DFT results

compound & case & functional & remark & EB(W 4f7/2) − EB(W 4f7/2 of W bonded to 6 Cl in gas-phase WCl₆) [eV] \\
\hline
amorphous SiO2 with 4.1 OH per nm² & W atom (in Cl4W; bonded to 4 Cl, and to 2 O of the surface) of the adsorbed product of the step O-H* + O-WCl5* → (O)2WCl4* + HCl (earlier: WCl6 binds at O-H and loses Cl as HCl), coverage 0.69 per nm² & HSE06 ΔSCF on r2SCAN+rVV10 geometries & not checked against measurements; one small patch, and a learned potential made the glass; the surface is metastable, as it has a lower form; the product may have lower forms; less sure, as electrons probably drifted into a level that the hole pulls down; less sure for a transition metal in a compound & -0.70 \\